First-principles data

When an In atom (with a share of the trapped electrons; neighbours O at 2.06, 2.13, 2.25 and 2.27 Å; nearest metal Zn at 3.18 Å; 1.96 Å from the defect) at an O vacancy with one H 3.2 Å away (charge -1; as H on metal; the missing O was bonded to 1 In, 1 Ga and 1 Zn; the metals nearest to the vacant site are In at 1.7 Å, In at 2.0 Å, In at 2.3 Å, Zn at 2.3 Å and Zn at 3.7 Å) in amorphous In-Ga-Zn-O (In:Ga:Zn = 5:1:6) is calculated with r2SCAN ΔSCF (remark: not checked against measurements; a learned potential made the glass; the structure isn't a minimum in HSE06; metals trap two of the electrons, and in HSE06 such forms are almost never as stable as charge +1; without the cell's charged background, about 0.2 eV higher per unit of positive charge), the In 3d binding energy relative to the average for indium in the defect-free film is -0.39 eV. When an In atom (neighbours O at 2.11, 2.12, 2.17, 2.24 and 2.39 Å; H at 1.81 Å; nearest metal In at 3.29 Å; 1.81 Å from the defect) at interstitial H (charge -1; as H on metal; nearest metals In at 1.8 Å, In at 2.1 Å, In at 2.8 Å, In at 3.1 Å and In at 3.2 Å) in a-In-Zn-O (cation ratio In:Zn = 5:1) is calculated with LAK ΔSCF on r2SCAN geometries (remark: not checked against measurements; a learned potential made the glass; usually not the lowest form at this charge; without the cell's charged background, about 0.2 eV higher per unit of positive charge), the In 3d binding energy relative to the average for indium in the defect-free film is -0.40 eV. When an In atom (neighbours O at 2.11, 2.14, 2.16, 2.24, 2.34 and 2.36 Å; nearest metal Ga at 3.14 Å; 3.28 Å from the defect) at interstitial H (charge +1; as a hydroxyl; nearest metals Ga at 2.3 Å, Ga at 2.5 Å, In at 2.8 Å, Ga at 2.8 Å and In at 3.3 Å) in a-In-Ga-O (cation ratio In:Ga = 1:5) is calculated with r2SCAN ΔSCF (remark: not checked against measurements; a learned potential made the glass; includes a lasting rearrangement of the glass; without the cell's charged background, about 0.2 eV higher per unit of positive charge), the In 3d binding energy relative to the average for indium in the defect-free film is 0.20 eV. When an In atom (neighbours O at 2.08, 2.10, 2.12, 2.18 and 2.23 Å; nearest metal Ga at 2.98 Å; 2.53 Å from the defect) at an O vacancy (charge +2; the missing O was bonded to 1 In, 1 Ga and 2 Zn; nearest metals Zn at 1.9 Å, Ga at 2.0 Å, Zn at 2.4 Å, In at 2.5 Å and Ga at 3.2 Å) in amorphous InGaZnO$_{4}$ is calculated with LAK ΔSCF on r2SCAN geometries (remark: not checked against measurements; a learned potential made the glass; without the cell's charged background, about 0.2 eV higher per unit of positive charge), the In 3d binding energy relative to the average for indium in the defect-free film is 0.13 eV. We ran HSE06 ΔSCF on r2SCAN geometries on an In atom (neighbours O at 2.12, 2.13, 2.13 and 2.15 Å; H at 1.95 Å; nearest metal In at 3.33 Å; 1.95 Å from the defect) at an O vacancy holding one H (charge +1; as H on metal; the missing O was bonded to 4 In; nearest metals In at 2.1 Å, In at 2.1 Å, In at 2.5 Å, In at 2.9 Å and Zn at 3.7 Å) in amorphous In-Ga-Zn oxide (In:Ga:Zn = 10:1:1) (remark: not checked against measurements; a learned potential made the glass; without the cell's charged background, about 0.2 eV higher per unit of positive charge) and found that its In 3d binding energy relative to the average for indium in the defect-free film is 0.48 eV. We ran LAK ΔSCF on r2SCAN geometries on an In atom (with a share of the trapped electrons; neighbours O at 2.13, 2.19 and 2.21 Å; nearest metal Ga at 2.80 Å; 4.32 Å from the defect) at interstitial H (charge -1; as a hydroxyl; nearest metals Ga at 2.3 Å, Zn at 2.6 Å, Ga at 2.6 Å, In at 2.8 Å and Zn at 2.9 Å) in amorphous In-Ga-Zn-O (In:Ga:Zn = 1:4:1) (remark: not checked against measurements; a learned potential made the glass; metals trap two of the electrons, and in HSE06 such forms are almost never as stable as charge +1; includes a lasting rearrangement of the glass; without the cell's charged background, about 0.2 eV higher per unit of positive charge) and found that its In 3d binding energy relative to the average for indium in the defect-free film is -0.54 eV. We ran LAK ΔSCF on r2SCAN geometries on an In atom (neighbours O at 2.02, 2.05, 2.14, 2.24 and 2.28 Å; nearest metal In at 3.13 Å) in amorphous In-Ga oxide (In:Ga = 3:1) (defect-free, quenched sample 8) (remark: not checked against measurements; a learned potential made the glass) and found that its In 3d binding energy relative to the average for indium in the defect-free film is 0.21 eV. When an In atom (with a share of the trapped electrons; neighbours O at 2.11, 2.22 and 2.25 Å; nearest metal In at 2.92 Å; 2.64 Å from the defect) at interstitial H (charge -1; as a hydroxyl; nearest metals Ga at 2.3 Å, Ga at 2.5 Å, In at 2.6 Å, In at 3.1 Å and In at 3.2 Å) in amorphous In-Ga-Zn oxide (In:Ga:Zn = 3:2:1) is calculated with r2SCAN ΔSCF (remark: not checked against measurements; a learned potential made the glass; metals trap two of the electrons, and in HSE06 such forms are almost never as stable as charge +1; includes a lasting rearrangement of the glass; without the cell's charged background, about 0.2 eV higher per unit of positive charge), the In 3d binding energy relative to the average for indium in the defect-free film is -0.24 eV. We ran PBEsol ΔSCF on r2SCAN geometries on indium-site bismuth in indium phosphide (charge +2, atom: In with 4 P at 2.54 to 2.62 Å, 4.2 Å from the defect) (remark: such values missed their lab check, which had only other elements; one k-point can split like atoms by about 0.3 eV) and found that its In 3d core-level binding energy shift from the defect-free crystal is 0.50 eV. When an In atom (with a share of the trapped electrons; neighbours O at 2.09, 2.23, 2.28 and 2.32 Å; nearest metal Zn at 3.12 Å; 2.8 Å from the defect) at interstitial H (charge -1; as a hydroxyl; nearest metals In at 2.4 Å, In at 2.6 Å, Zn at 2.7 Å, Zn at 2.7 Å and In at 2.8 Å) in a-In-Zn-O (cation ratio In:Zn = 2:1) is calculated with HSE06 ΔSCF on r2SCAN geometries (remark: not checked against measurements; a learned potential made the glass; it may ionize in a larger cell; metals trap two of the electrons, and in HSE06 such forms are almost never as stable as charge +1; without the cell's charged background, about 0.2 eV higher per unit of positive charge), the In 3d binding energy relative to the average for indium in the defect-free film is -1.25 eV. When an In atom (neighbours O at 2.16, 2.20, 2.21, 2.22 and 2.49 Å; H at 1.81 Å; nearest metal Ga at 3.02 Å; 1.81 Å from the defect) at an O vacancy with one H 2.1 Å away (charge -1; as H on metal; the missing O was bonded to 1 In and 2 Ga; the metals nearest to the vacant site are Ga at 1.6 Å, Ga at 1.6 Å, In at 2.3 Å, Ga at 3.5 Å and Ga at 3.8 Å) in amorphous In-Ga-Zn oxide (In:Ga:Zn = 2:3:1) is calculated with LAK ΔSCF on r2SCAN geometries (remark: not checked against measurements; a learned potential made the glass; metals trap two of the electrons, and in HSE06 such forms are almost never as stable as charge +1; without the cell's charged background, about 0.2 eV higher per unit of positive charge), the In 3d binding energy relative to the average for indium in the defect-free film is 0.15 eV. We ran PBEsol ΔSCF on HSE06 geometries on an In atom (bonded to 5 O at 2.05 to 2.25 Å; 2.4 Å from the defect's centre; 4.4 Å into the amorphous In3GaZn2O8 from the interface) at interstitial H (charge +1; 6.2 Å into the amorphous In3GaZn2O8 from the interface) in a stack of HfO$_{2}$ on In$_{3}$GaZn$_{2}$O$_{8}$ (both amorphous) (remark: atoms' shifts narrowly missed their lab check; one small model of the interface) and found that its In 3d BE shift vs. the same atom without the defect is 0.32 eV, its In 3d initial-state shift referenced to the same atom without the defect is 0.36 eV and its core-hole screening contribution to the In 3d shift with respect to the same atom in the absence of the defect is -0.04 eV. When an In atom (with a share of the trapped electrons; neighbours O at 2.13, 2.16, 2.16 and 2.17 Å; nearest metal In at 3.06 Å; 2.77 Å from the defect) at interstitial H (charge -1; as a hydroxyl; nearest metals Ga at 2.4 Å, In at 2.8 Å, Ga at 2.9 Å, Ga at 3.1 Å and Ga at 3.4 Å) in a-In-Ga-O (cation ratio In:Ga = 1:2) is calculated with LAK ΔSCF on r2SCAN geometries (remark: not checked against measurements; a learned potential made the glass; metals trap two of the electrons, and in HSE06 such forms are almost never as stable as charge +1; without the cell's charged background, about 0.2 eV higher per unit of positive charge), the In 3d binding energy relative to the average for indium in the defect-free film is -0.07 eV. When an In atom (with a share of the trapped electrons; neighbours O at 2.15, 2.21, 2.24, 2.28 and 2.40 Å; nearest metal In at 2.78 Å; 2.86 Å from the defect) at interstitial H (charge -1; as a hydroxyl; nearest metals Ga at 2.3 Å, Zn at 2.5 Å, In at 2.6 Å, In at 2.8 Å and Zn at 2.8 Å) in amorphous In-Ga-Zn-O (In:Ga:Zn = 3:1:2) is calculated with HSE06 ΔSCF on r2SCAN geometries (remark: not checked against measurements; a learned potential made the glass; it may ionize in a larger cell; metals trap two of the electrons, and in HSE06 such forms are almost never as stable as charge +1; without the cell's charged background, about 0.2 eV higher per unit of positive charge), the In 3d binding energy relative to the average for indium in the defect-free film is -0.65 eV. When an In atom (with a share of the trapped electrons; neighbours O at 2.18, 2.19, 2.22, 2.31 and 2.49 Å; nearest metal Ga at 2.79 Å; 4.82 Å from the defect) at an O vacancy holding one H (charge -1; as H on metal; the missing O was bonded to 1 In and 2 Ga; nearest metals Ga at 1.7 Å, In at 2.0 Å, Ga at 3.0 Å, Ga at 3.5 Å and Ga at 3.5 Å) in a-In-Ga-O (cation ratio In:Ga = 1:1) is calculated with r2SCAN ΔSCF (remark: not checked against measurements; a learned potential made the glass; it may ionize in a larger cell; metals trap two of the electrons, and in HSE06 such forms are almost never as stable as charge +1; includes a lasting rearrangement of the glass; without the cell's charged background, about 0.2 eV higher per unit of positive charge), the In 3d binding energy relative to the average for indium in the defect-free film is -0.56 eV. When an In atom (with a share of the trapped electrons; neighbours O at 2.12, 2.14, 2.16 and 2.45 Å; nearest metal Zn at 2.75 Å; 3.15 Å from the defect) at interstitial H (charge -1; as a hydroxyl; nearest metals Zn at 2.4 Å, Zn at 2.4 Å, Ga at 2.8 Å, In at 2.9 Å and Ga at 3.0 Å) in amorphous In-Ga-Zn-O (In:Ga:Zn = 2:1:1) is calculated with LAK ΔSCF on r2SCAN geometries (remark: not checked against measurements; a learned potential made the glass; it may ionize in a larger cell; metals trap two of the electrons, and in HSE06 such forms are almost never as stable as charge +1; without the cell's charged background, about 0.2 eV higher per unit of positive charge), the In 3d binding energy relative to the average for indium in the defect-free film is -0.31 eV. We ran HSE06 ΔSCF on r2SCAN geometries on an In atom (with a share of the trapped electrons; neighbours O at 2.06, 2.14, 2.26 and 2.35 Å; nearest metal Ga at 2.60 Å; 3.8 Å from the defect) at interstitial H (charge -1; as a hydroxyl; nearest metals Zn at 2.3 Å, Zn at 2.4 Å, Zn at 2.6 Å, Ga at 2.8 Å and Ga at 3.5 Å) in amorphous In-Ga-Zn-O (In:Ga:Zn = 1:2:1) (remark: not checked against measurements; a learned potential made the glass; metals trap two of the electrons, and in HSE06 such forms are almost never as stable as charge +1; includes a lasting rearrangement of the glass; without the cell's charged background, about 0.2 eV higher per unit of positive charge) and found that its In 3d binding energy relative to the average for indium in the defect-free film is -0.29 eV. When an In atom (bonded to 4 O at 2.05 to 2.14 Å and 1 Cl at 2.55 Å; bonded to the added Cl; 1.4 Å into the amorphous InGaZnO4 from the interface) at an O vacancy with added Cl (charge +1; 0.4 Å into the amorphous SiO2 from the interface) in a stack of atomistic model 2 of the all-amorphous SiO$_{2}$-on-InGaZnO$_{4}$ stack is calculated with PBEsol ΔSCF on HSE06 geometries (remark: atoms' shifts narrowly missed their lab check; one small model of the interface; includes a wider rearrangement of the stack), the In 3d CLS vs. mean BE inside defect-free a-InGaZnO$_{4}$ is 0.73 eV, the initial-state In 3d CLS vs. the mean line of the defect-free a-InGaZnO$_{4}$ interior is 0.63 eV and the In 3d CLS, screening part (ref. mean line inside defect-free a-InGaZnO$_{4}$) is 0.10 eV. When an In atom (with a share of the trapped electrons; neighbours O at 2.09, 2.17 and 2.23 Å; nearest metal Zn at 2.62 Å; 2.74 Å from the defect) at interstitial H (charge -1; as a hydroxyl; nearest metals Zn at 2.3 Å, Zn at 2.5 Å, Zn at 2.7 Å, In at 2.7 Å and In at 2.7 Å) in a-In-Zn-O (cation ratio In:Zn = 1:3) is calculated with HSE06 ΔSCF on r2SCAN geometries (remark: not checked against measurements; a learned potential made the glass; it may ionize in a larger cell; metals trap two of the electrons, and in HSE06 such forms are almost never as stable as charge +1; without the cell's charged background, about 0.2 eV higher per unit of positive charge), the In 3d binding energy relative to the average for indium in the defect-free film is -0.62 eV. When an In atom (with a share of the trapped electrons; neighbours O at 2.05, 2.06, 2.18 and 2.39 Å; nearest metal Ga at 2.66 Å; 1.82 Å from the defect) at an O vacancy holding one H (charge -1; as H on metal; the missing O was bonded to 3 In and 1 Ga; nearest metals Ga at 1.6 Å, In at 1.8 Å, In at 2.3 Å, In at 2.7 Å and In at 3.4 Å) in amorphous In-Ga-Zn-O (In:Ga:Zn = 3:1:1) is calculated with HSE06 ΔSCF on r2SCAN geometries (remark: not checked against measurements; a learned potential made the glass; metals trap two of the electrons, and in HSE06 such forms are almost never as stable as charge +1; without the cell's charged background, about 0.2 eV higher per unit of positive charge), the In 3d binding energy relative to the average for indium in the defect-free film is -0.19 eV. When an In atom (bonded to 6 O at 1.99 to 2.46 Å; 3.6 Å from the defect's centre; 6.6 Å into the amorphous In3GaZn2O8 from the other interface) at an O vacancy (charge +2; 6.8 Å into the amorphous In3GaZn2O8 from the interface) in a stack of Al$_{2}$O$_{3}$ on In$_{3}$GaZn$_{2}$O$_{8}$ (both amorphous) is calculated with HSE06 ΔSCF (remark: atoms' shifts narrowly missed their lab check; one small model of the interface; includes a wider rearrangement of the stack; an unsure alignment), the In 3d BE shift vs. the same atom without the defect is 0.16 eV. We ran r2SCAN ΔSCF on an In atom (neighbours O at 2.10, 2.11 and 2.19 Å; H at 1.87 and 1.91 Å; nearest metal In at 3.16 Å; 1.87 Å from the defect) at an O vacancy holding two H (charge 0; as two H on metals; the missing O was bonded to 4 In; nearest metals In at 2.1 Å, In at 2.2 Å, In at 2.4 Å, In at 2.9 Å and In at 3.9 Å) in amorphous In2O3 (remark: not checked against measurements; a learned potential made the glass) and found that its In 3d binding energy relative to the average for indium in the defect-free film is 0.24 eV.